K5SnBi3 [P21/c] was studied in r2SCAN+rVV10 shifted to the HSE06 gap, where its RI (long-wavelength limit) equals 3.18, its ion-clamped dielectric constant equals 10.1, its refractive index at a wavelength of 589 nm equals 3.16, its zero-frequency electronic birefringence Δn(0) equals 0.044, its birefringence at a wavelength of 589 nm equals 0.481 and its photon energy at which the direct absorption coefficient reaches 1 μm⁻¹ equals 0.66 eV.